First-principles data

## P substituting for Al at the coincidence interface of Al-terminated θ-CuAl2(001) with TiN(001), one solute atom per 0.72 nm², matched at 1:4 surface cells, rotated by 0°, TiN strained by 0.3% and 0.3%
DFT-r2SCAN results
remark: not checked against measurements; an idealized interface, with no sites tried inside the TiN; the solute relaxes over 1 Å off that site
segregation energy from a substitutional site in bulk CuAl2 (negative if bound) (most stable site): -0.37 eV

## Co substituting for Cu at the (112)[1-10] symmetric tilt grain boundary in θ-CuAl2, substituting for Cu 0.6 Å from the boundary plane, one solute atom per 0.83 nm²
DFT-r2SCAN results
remark: not checked against measurements; the solute relaxes over 1 Å off that site
segregation energy from a substitutional site in bulk CuAl2 (negative if bound): 0.10 eV

## Si substituting for Al at the coincidence interface of Al-terminated θ-CuAl2(001) with O-terminated α-quartz SiO2(0001), solute replacing the most compressed Al atom, one per 1.08 nm², 3:5 surface-cell coincidence, 15° rotation, strain on SiO2 3.5% and -0.4%
DFT-r2SCAN results
remark: not checked against measurements; an idealized interface, with no sites tried inside the SiO2; the partner has distorted
segregation energy from a substitutional site in bulk CuAl2 (negative if bound): 0.05 eV

## Al substituting for Cu at the metastable form of the coincidence interface of Al-terminated θ-CuAl2(001) with Ta-terminated WC-type TaN(0001), antisite areal density 1/1.08 nm⁻², 3:15 coincidence-site supercell, twisted by 15°, with 0.1% and -3.7% strain on TaN
DFT-r2SCAN results
remark: not checked against measurements; an idealized interface, with no sites tried inside the TaN; the clean interface may be only metastable
segregation energy from a substitutional site in bulk CuAl2 (negative if bound) (most stable site): -1.08 eV

## P substituting for Cu at the coincidence interface of Al-terminated θ-CuAl2(001) with two sheets of graphene, area per solute 1.08 nm², commensurate at 3:20 surface cells, twist angle of 15°, in-plane strains of 3.5% and -0.4% in the graphene
rev-vdW-DF2 results
remark: not checked against measurements; an idealized interface, with no sites tried inside the graphene; the solute relaxes over 1 Å off that site
segregation energy from a substitutional site in bulk CuAl2 (negative if bound) (most stable site): -0.63 eV